Au5CuGa4 in C2/m, no. 12 was studied in r²SCAN, where its colour CIELAB (L*) equals 88, its colour CIELAB (a*) equals 0.00, its colour CIELAB (b*) equals 3 and its colour CIELAB (C*) equals 3.
Within r²SCAN, Sr2Ni4GeSb3 in P-4m2 is found to have a colour CIELAB (L*) of 71, a colour CIELAB (a*) of 6, a colour CIELAB (b*) of 15 and a colour CIELAB (C*) of 16.
Within r²SCAN, Au4LaSn12 in Im-3, no. 204 is found to have a colour CIELAB (L*) of 86, a colour CIELAB (a*) of 1, a colour CIELAB (b*) of 0.00 and a colour CIELAB (C*) of 1.
Within r²SCAN, BaSi4Y in Pbam, no. 55 is found to have a colour CIELAB (L*) of 76, a colour CIELAB (a*) of 2, a colour CIELAB (b*) of 5 and a colour CIELAB (C*) of 6.
NbAs in Pnma was studied in r²SCAN, where its colour CIELAB (L*) equals 75, its colour CIELAB (a*) equals 0.00, its colour CIELAB (b*) equals 2 and its colour CIELAB (C*) equals 2.
Within r²SCAN+rVV10, Ba2OSc2Si2 in I4/mmm, no. 139 is found to have a colour CIELAB (L*) of 69, a colour CIELAB (a*) of -6, a colour CIELAB (b*) of 4 and a colour CIELAB (C*) of 8.
Hf2PPd8 in Immm, no. 71 was studied in r²SCAN, where its colour CIELAB (L*) equals 75, its colour CIELAB (a*) equals -2, its colour CIELAB (b*) equals -3 and its colour CIELAB (C*) equals 3.
Ag8BiSe6 in R-3, no. 148 was studied in r²SCAN, where its colour CIELAB (L*) equals 68, its colour CIELAB (a*) equals 0.00, its colour CIELAB (b*) equals -4 and its colour CIELAB (C*) equals 4.
Within r²SCAN, La3Ni2PtSn3 in P-62m, no. 189 is found to have a colour CIELAB (L*) of 78, a colour CIELAB (a*) of 2, a colour CIELAB (b*) of -2 and a colour CIELAB (C*) of 2.
Mg3TiTa3N8 in R-3m was studied in r²SCAN, where its colour CIELAB (L*) equals 60, its colour CIELAB (a*) equals -4, its colour CIELAB (b*) equals -9 and its colour CIELAB (C*) equals 10.
Ge2IrLaNi in P4/nmm, no. 129 was studied in r²SCAN, where its colour CIELAB (L*) equals 75, its colour CIELAB (a*) equals 0.00, its colour CIELAB (b*) equals 2 and its colour CIELAB (C*) equals 2.
BaIn2Al2 in P4/nmm was studied in r²SCAN, where its colour CIELAB (L*) equals 82, its colour CIELAB (a*) equals -1, its colour CIELAB (b*) equals -3 and its colour CIELAB (C*) equals 3.
Within r²SCAN+rVV10, Ca3LaSe4 in I4/mmm, no. 139 is found to have a colour CIELAB (L*) of 37, a colour CIELAB (a*) of 1, a colour CIELAB (b*) of -13 and a colour CIELAB (C*) of 13.
AlCoFeMn in F-43m, no. 216 was studied in r²SCAN, where its colour CIELAB (L*) equals 79, its colour CIELAB (a*) equals -7, its colour CIELAB (b*) equals 9 and its colour CIELAB (C*) equals 11.
Fe3Co in Imma was studied in r²SCAN, where its colour CIELAB (L*) equals 78, its colour CIELAB (a*) equals 1, its colour CIELAB (b*) equals 2 and its colour CIELAB (C*) equals 2.
Au2Ge2La3 in C2/m, no. 12 was studied in r²SCAN, where its colour CIELAB (L*) equals 75, its colour CIELAB (a*) equals -1, its colour CIELAB (b*) equals 5 and its colour CIELAB (C*) equals 5.
CaCu9Zn2 in I41/amd was studied in r²SCAN, where its colour CIELAB (L*) equals 88, its colour CIELAB (a*) equals 6, its colour CIELAB (b*) equals 10 and its colour CIELAB (C*) equals 11.
Within r²SCAN, InRu2Y6 in Immm, no. 71 is found to have a colour CIELAB (L*) of 79, a colour CIELAB (a*) of -2, a colour CIELAB (b*) of 1 and a colour CIELAB (C*) of 2.
CaLiSn in P-6m2, no. 187 was studied in r²SCAN, where its colour CIELAB (L*) equals 75, its colour CIELAB (a*) equals -5, its colour CIELAB (b*) equals -5 and its colour CIELAB (C*) equals 7.
Within r²SCAN, RhPdPt6 in P4/mmm is found to have a colour CIELAB (L*) of 89, a colour CIELAB (a*) of -1, a colour CIELAB (b*) of 3 and a colour CIELAB (C*) of 3.
Within r²SCAN, TiCu2Au2 in C2/m is found to have a colour CIELAB (L*) of 77, a colour CIELAB (a*) of 1, a colour CIELAB (b*) of 1 and a colour CIELAB (C*) of 1.
Ge4InSr2Zn3 in P-4m2, no. 115 was studied in r²SCAN, where its colour CIELAB (L*) equals 78, its colour CIELAB (a*) equals -1, its colour CIELAB (b*) equals -2 and its colour CIELAB (C*) equals 2.
Within r²SCAN, Zr2Zn in I4/mcm is found to have a colour CIELAB (L*) of 82, a colour CIELAB (a*) of -1, a colour CIELAB (b*) of 2 and a colour CIELAB (C*) of 2.
Within r²SCAN, InRu4Sc3 in R-3m, no. 166 is found to have a colour CIELAB (L*) of 69, a colour CIELAB (a*) of -1, a colour CIELAB (b*) of -4 and a colour CIELAB (C*) of 4.